GGA-PBEsol predicts that Pd3Ni3GeSi2 (P-6, hexagonal) (+2.4% equibiaxial strain in (0001)) has a unit-cell parameter a of 6.297 Å, a lattice parameter c of 3.338 Å, a volumetric mass density of 9.040 g/cm3, a mean nearest-neighbour distance of 2.386 Å, a minimum distance from Si to its nearest neighbors of 2.313 Å and a longest Si bond length in the first coordination shell of 2.487 Å.